Calculated properties

Within ωB97M-V//ωB97X-D3(BJ), gaseous IrOI2 (name: diiodooxoiridium) is found to have an Ir 5d character of the excess-electron orbital in the relaxed anion of 46 %, an I 5p character of the excess-electron orbital in the relaxed anion of 29 %, an O 2p character of the excess-electron orbital in the relaxed anion of 24 % and an RMS radius of the excess-electron orbital in the relaxed anion of 2.0 angstrom.